Relaxed structures from a DFT study of Ru(acac)3 adsorbed on Al-terminated RuAl(100) precovered with 1.9 CH3CH(CH2)CH3 per nm²

They can include metastable forms and reference structures, such as a clean host or a free molecule. Learned potentials proposed many of the starting structures, and made any amorphous part.

A slab (Al72C27H48O6Ru55), relaxed in rev-vdW-DF2 with the first 72 atoms held:
208
Lattice="12.6974 0 0 0 12.6974 0 0 0 30" pbc="T T F"
Al 0 0 6
Al 4.233 0 6
Al 8.465 0 6
Al 2.116 2.116 6
Al 6.349 2.116 6
Al 10.581 2.116 6
Al 0 4.233 6
Al 4.233 4.233 6
Al 8.465 4.233 6
Al 2.116 6.349 6
Al 6.349 6.349 6
Al 10.581 6.349 6
Al 0 8.465 6
Al 4.233 8.465 6
Al 8.465 8.465 6
Al 2.116 10.581 6
Al 6.349 10.581 6
Al 10.581 10.581 6
Ru 2.116 0 7.496
Ru 6.349 0 7.496
Ru 10.581 0 7.496
Ru 0 2.116 7.496
Ru 4.233 2.116 7.496
Ru 8.465 2.116 7.496
Ru 2.116 4.233 7.496
Ru 6.349 4.233 7.496
Ru 10.581 4.233 7.496
Ru 0 6.349 7.496
Ru 4.233 6.349 7.496
Ru 8.465 6.349 7.496
Ru 2.116 8.465 7.496
Ru 6.349 8.465 7.496
Ru 10.581 8.465 7.496
Ru 0 10.581 7.496
Ru 4.233 10.581 7.496
Ru 8.465 10.581 7.496
Al 0 0 8.993
Al 4.233 0 8.993
Al 8.465 0 8.993
Al 2.116 2.116 8.993
Al 6.349 2.116 8.993
Al 10.581 2.116 8.993
Al 0 4.233 8.993
Al 4.233 4.233 8.993
Al 8.465 4.233 8.993
Al 2.116 6.349 8.993
Al 6.349 6.349 8.993
Al 10.581 6.349 8.993
Al 0 8.465 8.993
Al 4.233 8.465 8.993
Al 8.465 8.465 8.993
Al 2.116 10.581 8.993
Al 6.349 10.581 8.993
Al 10.581 10.581 8.993
Ru 2.116 0 10.489
Ru 6.349 0 10.489
Ru 10.581 0 10.489
Ru 0 2.116 10.489
Ru 4.233 2.116 10.489
Ru 8.465 2.116 10.489
Ru 2.116 4.233 10.489
Ru 6.349 4.233 10.489
Ru 10.581 4.233 10.489
Ru 0 6.349 10.489
Ru 4.233 6.349 10.489
Ru 8.465 6.349 10.489
Ru 2.116 8.465 10.489
Ru 6.349 8.465 10.489
Ru 10.581 8.465 10.489
Ru 0 10.581 10.489
Ru 4.233 10.581 10.489
Ru 8.465 10.581 10.489
Al 4.232 0.003 11.954
Al 2.127 2.114 11.964
Al 6.357 2.121 11.977
Al 10.569 2.105 11.965
Al 0.003 4.235 11.954
Al 4.237 4.236 11.961
Al 8.464 4.216 11.958
Al 6.328 6.331 11.971
Al 2.118 6.353 11.99
Al 10.619 6.357 11.963
Al 4.218 8.461 11.951
Al 8.467 8.498 11.952
Al 12.685 8.466 11.972
Al 2.098 10.572 11.988
Al 6.357 10.6 11.966
Al 10.583 10.573 11.986
Al -0.001 12.688 11.958
Al 8.466 12.695 11.974
Ru 8.49 6.376 13.403
Ru 6.345 0.033 13.525
Ru 0.003 2.114 13.507
Ru 4.269 2.115 13.521
Ru 6.375 4.229 13.527
Ru 2.117 4.259 13.521
Ru 10.574 4.259 13.504
Ru 0.011 6.342 13.534
Ru 4.229 6.354 13.536
Ru 2.107 8.456 13.52
Ru 6.355 8.454 13.455
Ru 10.532 8.459 13.54
Ru 4.202 10.585 13.505
Ru 2.123 12.663 13.534
Ru 10.58 12.652 13.539
Ru 8.438 2.142 13.556
Ru 8.489 10.551 13.581
Ru 12.684 10.572 13.552
Al 2.142 2.119 14.734
Al 10.565 2.123 14.726
Al 4.254 4.244 14.744
Al 4.247 8.469 14.737
Al 6.331 10.573 14.731
Al 8.457 0 14.758
Al 12.693 4.234 14.772
Al 8.479 4.327 14.841
Al 12.674 8.447 14.756
Al 0.014 12.692 14.75
Al 4.24 12.694 14.783
Al 6.399 6.35 14.886
Al 10.583 6.377 14.918
Al 8.393 8.411 14.936
Al 10.579 10.497 15.027
Al 6.356 2.148 15.08
Al 2.12 6.365 15.072
Al 2.097 10.536 15.055
O 10.195 6.322 16.73
O 8.007 7.956 16.68
C 7.191 6.759 16.835
H 11.292 0.189 16.908
O 10.617 10.157 16.908
H 0.713 4.539 17.025
C 6.32 2.352 17.1
H 3.153 3.887 17.121
C 9.304 5.308 17.062
C 7.948 5.547 17.143
C 1.905 6.358 17.098
C 2.29 10.324 17.06
H 7.033 12.403 17.061
H 10.817 3.764 17.194
H 2.783 9.337 17.179
H 3.916 11.742 17.175
H 1.726 0.31 17.301
H 5.719 3.268 17.28
H 1.174 7.166 17.304
H 7.347 2.607 17.431
H 5.412 7.851 17.439
H 1.291 10.203 17.52
H 4.845 0.865 17.597
H 7.354 4.733 17.57
H 2.845 6.674 17.592
H 9.716 12.556 17.622
C 1.408 5.06 17.746
C 9.948 4.144 17.76
C 6.067 7.049 17.824
C 3.086 11.379 17.834
C 10.799 12.414 17.778
H 9.241 3.319 17.928
Ru 9.711 8.18 17.874
C 11.095 10.951 17.877
C 5.802 1.24 18.014
C 2.556 4.094 18.028
H 5.442 6.155 17.988
C 6.787 0.075 18.073
C 2.224 12.591 18.194
H 2.198 3.126 18.415
H 7.726 0.4 18.551
H 6.397 11.917 18.643
H 11.11 0.25 18.685
H 2.818 0.696 18.659
H 10.32 4.499 18.736
H 3.239 4.531 18.777
H 12.432 5.954 18.833
H 6.465 7.385 18.799
H 4.45 9.99 18.83
O 8.983 9.697 18.949
H 1.437 12.297 18.906
C 0.59 5.289 19.02
O 11.354 8.174 19.014
C 11.832 10.505 18.95
C 3.754 10.804 19.089
O 9.133 6.797 19.175
C 5.519 1.756 19.432
H 4.772 2.565 19.418
H 0.214 4.337 19.433
C 12.062 9.167 19.375
H 12.263 11.28 19.585
H 4.314 11.572 19.646
H 1.223 5.762 19.79
H 1.359 8.518 19.791
H 2.991 10.388 19.767
H 6.445 2.162 19.875
H 5.148 0.961 20.1
C 8.55 9.564 20.152
C 0.472 8.868 20.347
C 8.716 7.074 20.361
H 8.715 11.687 20.438
H 7.066 11.054 20.63
H 7.793 5.174 20.743
C 8.13 10.844 20.829
C 8.436 8.353 20.856
H 0.763 9.761 20.916
H 0.167 8.066 21.032
C 8.51 5.857 21.226
H 9.46 5.31 21.331
H 8.075 8.415 21.883
H 8.261 10.777 21.917
H 8.136 6.12 22.223

A slab (Al72C27H48O6Ru55), relaxed in rev-vdW-DF2 with the first 72 atoms held:
208
Lattice="12.6974 0 0 0 12.6974 0 0 0 30" pbc="T T F"
Al 0 0 6
Al 4.233 0 6
Al 8.465 0 6
Al 2.116 2.116 6
Al 6.349 2.116 6
Al 10.581 2.116 6
Al 0 4.233 6
Al 4.233 4.233 6
Al 8.465 4.233 6
Al 2.116 6.349 6
Al 6.349 6.349 6
Al 10.581 6.349 6
Al 0 8.465 6
Al 4.233 8.465 6
Al 8.465 8.465 6
Al 2.116 10.581 6
Al 6.349 10.581 6
Al 10.581 10.581 6
Ru 2.116 0 7.496
Ru 6.349 0 7.496
Ru 10.581 0 7.496
Ru 0 2.116 7.496
Ru 4.233 2.116 7.496
Ru 8.465 2.116 7.496
Ru 2.116 4.233 7.496
Ru 6.349 4.233 7.496
Ru 10.581 4.233 7.496
Ru 0 6.349 7.496
Ru 4.233 6.349 7.496
Ru 8.465 6.349 7.496
Ru 2.116 8.465 7.496
Ru 6.349 8.465 7.496
Ru 10.581 8.465 7.496
Ru 0 10.581 7.496
Ru 4.233 10.581 7.496
Ru 8.465 10.581 7.496
Al 0 0 8.993
Al 4.233 0 8.993
Al 8.465 0 8.993
Al 2.116 2.116 8.993
Al 6.349 2.116 8.993
Al 10.581 2.116 8.993
Al 0 4.233 8.993
Al 4.233 4.233 8.993
Al 8.465 4.233 8.993
Al 2.116 6.349 8.993
Al 6.349 6.349 8.993
Al 10.581 6.349 8.993
Al 0 8.465 8.993
Al 4.233 8.465 8.993
Al 8.465 8.465 8.993
Al 2.116 10.581 8.993
Al 6.349 10.581 8.993
Al 10.581 10.581 8.993
Ru 2.116 0 10.489
Ru 6.349 0 10.489
Ru 10.581 0 10.489
Ru 0 2.116 10.489
Ru 4.233 2.116 10.489
Ru 8.465 2.116 10.489
Ru 2.116 4.233 10.489
Ru 6.349 4.233 10.489
Ru 10.581 4.233 10.489
Ru 0 6.349 10.489
Ru 4.233 6.349 10.489
Ru 8.465 6.349 10.489
Ru 2.116 8.465 10.489
Ru 6.349 8.465 10.489
Ru 10.581 8.465 10.489
Ru 0 10.581 10.489
Ru 4.233 10.581 10.489
Ru 8.465 10.581 10.489
Al 4.233 0.005 11.953
Al 2.129 2.121 11.965
Al 6.356 2.12 11.978
Al 10.566 2.107 11.964
Al 0.006 4.238 11.953
Al 4.237 4.236 11.968
Al 8.459 4.214 11.96
Al 6.327 6.325 11.976
Al 2.119 6.353 11.994
Al 10.618 6.357 11.961
Al 4.219 8.459 11.95
Al 8.467 8.496 11.951
Al 12.686 8.467 11.97
Al 2.1 10.574 11.984
Al 6.358 10.598 11.963
Al 10.584 10.574 11.985
Al 8.468 12.695 11.973
Al 12.696 12.69 11.955
Ru 8.493 6.371 13.401
Ru 6.346 0.027 13.518
Ru 0.001 2.118 13.501
Ru 4.27 2.118 13.525
Ru 6.37 4.215 13.544
Ru 2.123 4.263 13.541
Ru 10.57 4.262 13.505
Ru 4.226 6.349 13.539
Ru 0.009 6.35 13.529
Ru 2.109 8.465 13.521
Ru 6.355 8.453 13.453
Ru 10.533 8.459 13.541
Ru 4.204 10.587 13.502
Ru 12.691 10.576 13.544
Ru 2.122 12.67 13.523
Ru 10.582 12.656 13.537
Ru 8.434 2.137 13.558
Ru 8.491 10.549 13.575
Al 0.015 0 14.748
Al 2.138 2.116 14.737
Al 10.564 2.126 14.724
Al 4.248 8.467 14.729
Al 6.337 10.575 14.73
Al 4.253 4.245 14.781
Al 12.687 4.243 14.751
Al 8.476 4.322 14.841
Al 12.677 8.456 14.757
Al 4.235 12.693 14.772
Al 8.455 12.69 14.76
Al 6.397 6.341 14.88
Al 10.586 6.38 14.924
Al 8.39 8.406 14.931
Al 10.588 10.508 15.011
Al 6.348 2.127 15.096
Al 2.104 6.385 15.079
Al 2.113 10.546 15.054
O 7.99 7.915 16.659
O 10.232 6.325 16.751
C 7.205 6.694 16.807
H 10.98 0.23 16.872
O 10.645 10.185 16.873
C 6.499 2.005 17.122
H 0.776 4.137 17.089
C 9.361 5.309 17.099
C 7.998 5.499 17.121
C 2.114 6.597 17.097
H 4.682 9.816 17.129
C 2.038 10.675 17.071
H 3.716 2.048 17.22
H 10.873 3.765 17.217
H 7.559 2.264 17.324
H 2.915 7.338 17.297
H 1.145 11.304 17.256
H 3.664 12.097 17.273
H 6.413 0.935 17.41
H 1.171 7.102 17.4
H 5.387 7.706 17.425
H 7.422 4.67 17.54
H 1.774 9.684 17.492
H 5.432 3.837 17.573
H 3.136 4.75 17.562
H 9.495 12.471 17.713
C 10.018 4.154 17.794
C 6.076 6.934 17.803
Ru 9.692 8.205 17.824
C 10.598 12.432 17.783
C 11.02 11.001 17.869
C 3.215 11.256 17.862
C 5.587 2.837 18.038
H 9.312 3.334 17.989
C 2.329 5.377 18.003
H 5.49 6.014 17.954
C 1.063 4.525 18.087
C 4.317 10.225 18.087
C 4.216 2.184 18.194
H 0.221 5.129 18.463
H 4.336 1.19 18.648
H 5.186 10.651 18.614
H 10.921 0.304 18.664
H 1.19 3.648 18.743
H 3.938 9.377 18.685
O 8.853 9.768 18.726
H 3.55 2.775 18.841
H 10.411 4.522 18.759
H 6.452 7.277 18.782
O 11.339 8.244 18.973
C 11.748 10.585 18.96
H 2.045 12.661 19.066
O 9.084 6.896 19.19
C 2.767 11.841 19.209
C 6.197 3.058 19.429
H 7.189 3.533 19.371
C 2.771 5.768 19.42
H 3.674 6.397 19.399
C 12.017 9.247 19.362
H 7.245 11.572 19.509
H 12.13 11.371 19.613
H 1.359 8.781 19.826
H 2.275 11.058 19.806
H 3.614 12.227 19.798
H 6.327 2.087 19.939
H 1.973 6.341 19.918
C 8.25 9.706 19.858
H 2.985 4.881 20.042
H 5.552 3.691 20.062
C 8.543 7.256 20.304
C 7.71 11.027 20.344
C 0.409 8.962 20.357
C 8.118 8.549 20.644
H 8.541 11.65 20.716
H 7.575 5.419 20.848
H 0.164 8.061 20.933
H 0.566 9.812 21.035
H 6.979 10.903 21.152
C 8.321 6.115 21.263
H 9.256 5.551 21.394
H 7.626 8.664 21.609
H 7.97 6.465 22.241

A slab (Al72C27H48O6Ru55), relaxed in rev-vdW-DF2 with the first 72 atoms held:
208
Lattice="12.6974 0 0 0 12.6974 0 0 0 30" pbc="T T F"
Al 0 0 6
Al 4.233 0 6
Al 8.465 0 6
Al 2.116 2.116 6
Al 6.349 2.116 6
Al 10.581 2.116 6
Al 0 4.233 6
Al 4.233 4.233 6
Al 8.465 4.233 6
Al 2.116 6.349 6
Al 6.349 6.349 6
Al 10.581 6.349 6
Al 0 8.465 6
Al 4.233 8.465 6
Al 8.465 8.465 6
Al 2.116 10.581 6
Al 6.349 10.581 6
Al 10.581 10.581 6
Ru 2.116 0 7.496
Ru 6.349 0 7.496
Ru 10.581 0 7.496
Ru 0 2.116 7.496
Ru 4.233 2.116 7.496
Ru 8.465 2.116 7.496
Ru 2.116 4.233 7.496
Ru 6.349 4.233 7.496
Ru 10.581 4.233 7.496
Ru 0 6.349 7.496
Ru 4.233 6.349 7.496
Ru 8.465 6.349 7.496
Ru 2.116 8.465 7.496
Ru 6.349 8.465 7.496
Ru 10.581 8.465 7.496
Ru 0 10.581 7.496
Ru 4.233 10.581 7.496
Ru 8.465 10.581 7.496
Al 0 0 8.993
Al 4.233 0 8.993
Al 8.465 0 8.993
Al 2.116 2.116 8.993
Al 6.349 2.116 8.993
Al 10.581 2.116 8.993
Al 0 4.233 8.993
Al 4.233 4.233 8.993
Al 8.465 4.233 8.993
Al 2.116 6.349 8.993
Al 6.349 6.349 8.993
Al 10.581 6.349 8.993
Al 0 8.465 8.993
Al 4.233 8.465 8.993
Al 8.465 8.465 8.993
Al 2.116 10.581 8.993
Al 6.349 10.581 8.993
Al 10.581 10.581 8.993
Ru 2.116 0 10.489
Ru 6.349 0 10.489
Ru 10.581 0 10.489
Ru 0 2.116 10.489
Ru 4.233 2.116 10.489
Ru 8.465 2.116 10.489
Ru 2.116 4.233 10.489
Ru 6.349 4.233 10.489
Ru 10.581 4.233 10.489
Ru 0 6.349 10.489
Ru 4.233 6.349 10.489
Ru 8.465 6.349 10.489
Ru 2.116 8.465 10.489
Ru 6.349 8.465 10.489
Ru 10.581 8.465 10.489
Ru 0 10.581 10.489
Ru 4.233 10.581 10.489
Ru 8.465 10.581 10.489
Al 4.233 0.009 11.949
Al 8.468 0 11.969
Al 2.13 2.132 11.992
Al 6.35 2.123 11.987
Al 10.576 2.104 11.968
Al 0.014 4.232 11.959
Al 4.232 4.238 11.976
Al 8.457 4.214 11.957
Al 2.126 6.337 12
Al 6.325 6.33 11.98
Al 10.617 6.358 11.959
Al 4.223 8.454 11.953
Al 8.463 8.492 11.952
Al 12.687 8.466 11.965
Al 2.1 10.576 11.959
Al 6.36 10.593 11.957
Al 10.575 10.574 11.974
Al 12.692 12.695 11.955
Ru 8.49 6.371 13.404
Ru 2.115 0.011 13.503
Ru 6.344 0.029 13.514
Ru 0.029 2.111 13.515
Ru 4.243 2.12 13.532
Ru 6.371 4.224 13.538
Ru 10.572 4.261 13.487
Ru 0.014 6.347 13.522
Ru 2.111 8.445 13.519
Ru 6.355 8.449 13.473
Ru 10.535 8.457 13.536
Ru 4.227 10.584 13.495
Ru 12.655 10.578 13.539
Ru 10.584 12.654 13.538
Ru 8.441 2.141 13.558
Ru 2.121 4.236 13.564
Ru 4.231 6.356 13.558
Ru 8.483 10.547 13.56
Al 10.589 2.127 14.715
Al 2.093 10.573 14.741
Al 6.352 10.573 14.733
Al 8.454 12.694 14.739
Al 0.013 0.002 14.772
Al 4.232 0.007 14.753
Al 4.251 4.238 14.773
Al 12.687 4.234 14.755
Al 8.48 4.319 14.837
Al 4.249 8.472 14.758
Al 12.671 8.452 14.755
Al 6.409 6.345 14.912
Al 10.593 6.376 14.907
Al 8.401 8.402 14.935
Al 2.142 2.086 15.043
Al 10.544 10.498 15.002
Al 6.346 2.127 15.085
Al 2.111 6.371 15.087
O 10.272 6.316 16.732
O 8.073 7.916 16.682
H 10.719 0.267 16.846
C 7.258 6.715 16.842
O 10.507 10.177 16.866
H 6.873 12.179 17.043
H 0.431 0.482 17.13
C 2.012 1.982 17.054
C 6.317 2.186 17.119
H 10.903 3.747 17.147
C 9.399 5.304 17.089
C 8.037 5.504 17.14
C 1.843 6.698 17.083
H 0.919 7.316 17.128
H 2.703 12.008 17.149
H 1.492 2.92 17.304
H 4.705 0.77 17.377
H 5.814 3.143 17.369
H 1.098 4.712 17.403
H 3.018 2.088 17.495
H 7.356 2.297 17.493
H 3.622 4.628 17.467
H 2.65 7.348 17.482
H 5.501 7.793 17.53
H 7.459 4.68 17.572
H 9.273 12.37 17.674
C 10.372 12.429 17.747
C 1.278 0.847 17.776
C 10.065 4.134 17.753
C 10.908 11.035 17.819
C 5.634 1.063 17.914
C 6.182 6.998 17.883
Ru 9.769 8.194 17.871
H 9.357 3.315 17.953
C 1.664 5.472 17.986
C 6.509 12.515 18.029
H 5.579 6.099 18.077
C 2.174 12.338 18.06
C 3.021 4.882 18.36
H 1.596 11.482 18.439
H 5.965 11.671 18.485
H 10.644 0.316 18.634
H 7.388 0.029 18.658
H 10.488 4.485 18.71
H 6.626 7.337 18.837
H 2.94 12.598 18.808
H 12.612 2.161 18.872
H 3.591 5.622 18.945
C 11.737 10.678 18.852
H 2.92 3.97 18.965
H 12.572 6.179 19.033
O 11.443 8.319 18.974
O 8.97 9.664 18.958
C 0.654 1.371 19.078
O 9.318 6.781 19.19
C 5.232 1.525 19.321
H 4.537 2.377 19.282
C 0.849 5.723 19.259
C 12.094 9.368 19.281
H 12.093 11.49 19.484
H 1.456 8.898 19.63
H 0.163 0.584 19.672
H 1.444 1.813 19.708
H 0.68 4.778 19.805
H 4.755 0.718 19.904
H 6.13 1.851 19.873
H 1.392 6.403 19.934
C 0.564 9.193 20.211
C 8.575 9.505 20.173
C 8.922 7.034 20.387
H 7.065 11.003 20.503
H 8.73 11.607 20.581
H 0.8 10.128 20.737
H 8.141 5.08 20.81
C 8.082 10.759 20.847
C 8.568 8.294 20.885
H 0.361 8.394 20.935
H 9.816 5.329 21.335
C 8.829 5.811 21.264
H 8.232 8.336 21.921
H 8.059 10.646 21.938
H 8.476 6.055 22.272

A slab (Al72C27H48O6Ru55), relaxed in rev-vdW-DF2 with the first 72 atoms held:
208
Lattice="12.6974 0 0 0 12.6974 0 0 0 30" pbc="T T F"
Al 0 0 6
Al 4.233 0 6
Al 8.465 0 6
Al 2.116 2.116 6
Al 6.349 2.116 6
Al 10.581 2.116 6
Al 0 4.233 6
Al 4.233 4.233 6
Al 8.465 4.233 6
Al 2.116 6.349 6
Al 6.349 6.349 6
Al 10.581 6.349 6
Al 0 8.465 6
Al 4.233 8.465 6
Al 8.465 8.465 6
Al 2.116 10.581 6
Al 6.349 10.581 6
Al 10.581 10.581 6
Ru 2.116 0 7.496
Ru 6.349 0 7.496
Ru 10.581 0 7.496
Ru 0 2.116 7.496
Ru 4.233 2.116 7.496
Ru 8.465 2.116 7.496
Ru 2.116 4.233 7.496
Ru 6.349 4.233 7.496
Ru 10.581 4.233 7.496
Ru 0 6.349 7.496
Ru 4.233 6.349 7.496
Ru 8.465 6.349 7.496
Ru 2.116 8.465 7.496
Ru 6.349 8.465 7.496
Ru 10.581 8.465 7.496
Ru 0 10.581 7.496
Ru 4.233 10.581 7.496
Ru 8.465 10.581 7.496
Al 0 0 8.993
Al 4.233 0 8.993
Al 8.465 0 8.993
Al 2.116 2.116 8.993
Al 6.349 2.116 8.993
Al 10.581 2.116 8.993
Al 0 4.233 8.993
Al 4.233 4.233 8.993
Al 8.465 4.233 8.993
Al 2.116 6.349 8.993
Al 6.349 6.349 8.993
Al 10.581 6.349 8.993
Al 0 8.465 8.993
Al 4.233 8.465 8.993
Al 8.465 8.465 8.993
Al 2.116 10.581 8.993
Al 6.349 10.581 8.993
Al 10.581 10.581 8.993
Ru 2.116 0 10.489
Ru 6.349 0 10.489
Ru 10.581 0 10.489
Ru 0 2.116 10.489
Ru 4.233 2.116 10.489
Ru 8.465 2.116 10.489
Ru 2.116 4.233 10.489
Ru 6.349 4.233 10.489
Ru 10.581 4.233 10.489
Ru 0 6.349 10.489
Ru 4.233 6.349 10.489
Ru 8.465 6.349 10.489
Ru 2.116 8.465 10.489
Ru 6.349 8.465 10.489
Ru 10.581 8.465 10.489
Ru 0 10.581 10.489
Ru 4.233 10.581 10.489
Ru 8.465 10.581 10.489
Al 6.352 6.343 11.948
Al 4.238 0.006 11.986
Al 8.449 0.011 11.989
Al 2.12 2.086 11.954
Al 6.339 2.113 11.975
Al 10.567 2.125 11.956
Al 4.27 4.219 11.963
Al 8.473 4.224 11.993
Al 12.674 4.252 11.976
Al 10.587 6.341 11.963
Al 2.109 6.37 11.959
Al 0.009 8.461 11.977
Al 4.214 8.475 11.964
Al 8.472 8.468 11.96
Al 2.116 10.582 11.974
Al 6.347 10.593 11.954
Al 10.58 10.581 11.951
Al 0.009 12.683 11.965
Ru 2.141 4.21 13.401
Ru 10.552 0.003 13.5
Ru 0.011 2.134 13.462
Ru 4.188 2.111 13.549
Ru 8.457 2.124 13.536
Ru 6.366 4.229 13.527
Ru 10.578 4.234 13.55
Ru 4.219 6.32 13.495
Ru 8.469 6.322 13.519
Ru 0.019 6.358 13.534
Ru 6.348 8.467 13.499
Ru 10.61 8.463 13.501
Ru -0.001 10.553 13.52
Ru 4.223 10.619 13.534
Ru 8.47 10.615 13.539
Ru 2.139 0.031 13.576
Ru 6.348 0.01 13.553
Ru 2.076 8.441 13.574
Al 12.681 0.011 14.729
Al 10.602 2.116 14.74
Al 6.337 6.342 14.735
Al 4.214 8.456 14.724
Al 8.489 8.462 14.73
Al 6.353 10.581 14.733
Al 6.329 2.126 14.777
Al 2.128 6.259 14.841
Al 10.594 6.346 14.769
Al 2.11 10.585 14.771
Al 10.591 10.585 14.76
Al 2.053 2.175 14.944
Al 0.055 4.242 14.902
Al 4.246 4.2 14.895
Al 4.247 0.055 15.009
Al 8.462 0.028 15.075
Al 8.459 4.229 15.091
Al 12.674 8.449 15.083
O 1.682 2.674 16.673
O 3.934 4.237 16.723
C 0.898 3.892 16.828
H 5.14 10.245 16.811
O 4.187 0.22 16.901
H 7.247 6.717 16.992
H 6.437 11.487 17.026
C 8.707 0.221 17.089
C 8.483 4.211 17.126
C 1.706 5.085 17.127
C 3.073 5.255 17.093
H 4.558 6.827 17.123
C 12.426 8.364 17.098
H 0.622 10.957 17.106
H 9.112 1.251 17.16
H 10.504 11.709 17.169
H 12.3 7.287 17.331
H 11.441 8.815 17.343
H 9.223 3.432 17.396
H 9.639 6.037 17.367
H 8.516 10.161 17.424
H 11.819 2.856 17.528
H 7.506 3.822 17.48
C 5.564 11.004 17.501
H 7.744 0.288 17.635
H 1.148 5.916 17.572
H 1.796 8.774 17.588
Ru 3.42 2.386 17.825
C 3.762 6.405 17.762
C 4.522 12.028 17.834
C 9.659 11.981 17.85
C 12.505 3.653 17.866
C 8.822 5.493 17.904
H 11.91 4.567 18.017
C 7.621 6.434 17.995
H 3.062 7.204 18.036
C 0.793 8.975 18.022
C 0.633 10.492 18.107
C 8.987 10.675 18.28
H 5.911 10.475 18.397
H 6.793 5.94 18.531
H 7.868 7.373 18.519
H 12.373 10.746 18.59
O 5.203 2.105 18.687
H 4.256 6.029 18.675
H 9.711 9.979 18.735
H 1.446 10.956 18.681
H 10.876 0.857 18.765
H 0.242 3.346 18.833
H 8.202 10.88 19.027
O 2.572 1.174 19.143
C 3.953 11.939 19.087
C 10.281 12.678 19.068
O 2.792 3.712 19.162
H 10.163 4.497 19.326
C 9.328 5.213 19.327
H 0.891 7.279 19.411
C 0.762 8.373 19.433
H 7.663 2.378 19.518
C 2.945 0.066 19.639
H 10.938 12.004 19.643
H 9.485 0.333 19.744
H 4.293 11.11 19.708
C 5.552 2.638 19.801
H 9.667 6.137 19.825
H 8.518 4.778 19.935
H 12.487 8.579 19.911
H 1.553 8.797 20.077
C 3.463 3.974 20.234
C 6.908 2.218 20.302
H 6.895 1.137 20.521
C 4.751 3.521 20.553
H 2.467 5.825 20.687
C 2.27 12.376 20.929
H 1.198 12.609 20.869
H 7.203 2.76 21.208
C 2.723 4.878 21.188
H 2.402 11.313 21.165
H 5.167 3.872 21.498
H 1.774 4.405 21.483
H 2.692 0.279 21.753
H 3.312 5.097 22.086
